Computed values

When AgF₆K₂Mn (space group No. 225) is calculated with LAK, the DOS within ~0.2 eV of EF is 0.198 states/eV per atom, the spin polarisation of the electronic states near the Fermi level is 100 % and the maximum spin magnetic moment on a single atom is 3.917 μB.